DFT results

An O atom (bonded to 1 In, 1 Ga and 1 Zn; to 2 In, 1 Ga and 1 Zn without the defect; 2.68 Å from the defect) at interstitial H (charge -1; as a hydroxyl; nearest metals In at 2.5 Å, Ga at 2.6 Å, Ga at 2.7 Å, In at 2.8 Å and Ga at 2.9 Å) in InGaZnO₄ in the amorphous state was studied in HSE06 on r2SCAN geometries (remark: such values missed their lab check; a learned potential made the glass; metals trap two of the electrons, and in HSE06 such forms are almost never as stable as charge +1), where its oxygen-17 quadrupolar coupling C_Q equals 3.82 MHz.